We ran PBEsol on Mn occupying a Si site at the coincidence-site-lattice Σ5 (210)[001] symmetric tilt boundary in fluorite NiSi₂ (one solute atom per 1.30 nm²) (remark: not checked against measurements) and found that its segregation energy at the most stable site, relative to a substitutional site in bulk NiSi₂ (negative = favorable segregation) is -0.03 eV.